First-principles data

Cs2AcU3O12 (R-3m, rhombohedral) was studied in DFT (r2SCAN), where its resistivity times mean free path along worst axis equals 137 ×10⁻¹⁶ Ω m² and its spin polarisation of current equals -99 %.

Within DFT (r2SCAN), Sc11Ni4Al9 (Cmmm, orthorhombic) is found to have a resistivity times mean free path along worst axis of 56.7 ×10⁻¹⁶ Ω m².

Within DFT (r2SCAN), La5Pd5Au2 (C2/m, monoclinic) is found to have a resistivity times mean free path along worst axis of 31.3 ×10⁻¹⁶ Ω m².

Within DFT (r2SCAN), MgNiPt2 (Cmmm, orthorhombic) is found to have a resistivity times mean free path along worst axis of 10.3 ×10⁻¹⁶ Ω m² and a spin polarisation of current of 21 %.

Y3Au4Al2 (Amm2) was studied in DFT (r2SCAN), where its resistivity times mean free path along worst axis equals 26.9 ×10⁻¹⁶ Ω m².

Within r2SCAN+rVV10, La6As3P2Te (C2/m, monoclinic) is found to have a resistivity times mean free path along worst axis of 53.2 ×10⁻¹⁶ Ω m².

Within DFT (r2SCAN), Sr3Ni7B2 (R-3m, rhombohedral) is found to have a resistivity times mean free path along worst axis of 53.6 ×10⁻¹⁶ Ω m².

Within DFT (r2SCAN), SrMgAu2Al2 (P-3m1, trigonal) is found to have a resistivity times mean free path along worst axis of 89.2 ×10⁻¹⁶ Ω m².

Within DFT (r2SCAN), TiMn2Pt9 (P4/mmm, tetragonal) is found to have a resistivity times mean free path along worst axis of 13.0 ×10⁻¹⁶ Ω m² and a spin polarisation of current of 5 %.

Within DFT (r2SCAN), Sr4Au5Ge3 (Cm, monoclinic) is found to have a resistivity times mean free path along worst axis of 130 ×10⁻¹⁶ Ω m².

TiMoP (P-62m, hexagonal) was studied in DFT (r2SCAN), where its resistivity times mean free path along worst axis equals 41.1 ×10⁻¹⁶ Ω m².

Within DFT (r2SCAN), Sc4Ni2InSi4 (C2/m, monoclinic) is found to have a resistivity times mean free path along worst axis of 57.8 ×10⁻¹⁶ Ω m².

Within DFT (r2SCAN), YScRh2Ga4 (Amm2, orthorhombic) is found to have a resistivity times mean free path along worst axis of 14.5 ×10⁻¹⁶ Ω m².

Within DFT (r2SCAN), La2Fe3Co (R-3m, rhombohedral) is found to have a resistivity times mean free path along worst axis of 14.0 ×10⁻¹⁶ Ω m² and a spin polarisation of current of -8 %.

Within DFT (r2SCAN), Sc3Mg3CuGe2 (P-62m) is found to have a resistivity times mean free path along worst axis of 73.6 ×10⁻¹⁶ Ω m².

HfPd3Zn2 (P-3m1) was studied in DFT (r2SCAN), where its resistivity times mean free path along worst axis equals 18.2 ×10⁻¹⁶ Ω m².

Within r2SCAN+rVV10, CaAg3Te3 (R-3, rhombohedral) is found to have a resistivity times mean free path along worst axis of 33.6 ×10⁻¹⁶ Ω m².

Ag4TeS4 (I4/m, tetragonal) was studied in DFT (r2SCAN), where its resistivity times mean free path along worst axis equals 34.8 ×10⁻¹⁶ Ω m².

Au3Sb2Te2 (P-1, triclinic) was studied in r2SCAN+rVV10, where its resistivity times mean free path along worst axis equals 56.1 ×10⁻¹⁶ Ω m².

ThP2 (Pnma, orthorhombic) was studied in DFT (r2SCAN), where its resistivity times mean free path along worst axis equals 278 ×10⁻¹⁶ Ω m².

CaMgIn (I4/mmm, tetragonal) was studied in DFT (r2SCAN), where its resistivity times mean free path along worst axis equals 21.7 ×10⁻¹⁶ Ω m².

Within DFT (r2SCAN), LiRuO2 (Pnnm) is found to have a resistivity times mean free path along worst axis of 25.1 ×10⁻¹⁶ Ω m² and a spin polarisation of current of 3 %.

Within r2SCAN+rVV10, AuSn2Se (R-3m, rhombohedral) is found to have a resistivity times mean free path along worst axis of 12.1 ×10⁻¹⁶ Ω m².

Within DFT (r2SCAN), Pt4Zn5Ga2 (P2/m, monoclinic) is found to have a resistivity times mean free path along worst axis of 15.6 ×10⁻¹⁶ Ω m².

TaSe2 (R-3m, rhombohedral) was studied in r2SCAN+rVV10, where its resistivity times mean free path along worst axis equals 63.6 ×10⁻¹⁶ Ω m².

V5RuGa2 (P-4m2, tetragonal) was studied in DFT (r2SCAN), where its resistivity times mean free path along worst axis equals 19.9 ×10⁻¹⁶ Ω m² and its spin polarisation of current equals -15 %.

WPd12Zn3 (P4/mmm, tetragonal) was studied in DFT (r2SCAN), where its resistivity times mean free path along worst axis equals 30.6 ×10⁻¹⁶ Ω m².

Ba6RhPd3 (P21/c) was studied in DFT (r2SCAN), where its resistivity times mean free path along worst axis equals 57.2 ×10⁻¹⁶ Ω m².

Within DFT (r2SCAN), TiTa5Mn6 (Cmmm, orthorhombic) is found to have a resistivity times mean free path along worst axis of 15.8 ×10⁻¹⁶ Ω m².

Within DFT (r2SCAN), Ta2V3Rh (P63/mmc, hexagonal) is found to have a resistivity times mean free path along worst axis of 21.8 ×10⁻¹⁶ Ω m².

MgV4GaC2 (P-6m2, hexagonal) was studied in DFT (r2SCAN), where its resistivity times mean free path along worst axis equals 61.7 ×10⁻¹⁶ Ω m².

La4RuAl (C2/c, monoclinic) was studied in DFT (r2SCAN), where its resistivity times mean free path along worst axis equals 33.2 ×10⁻¹⁶ Ω m² and its spin polarisation of current equals -2 %.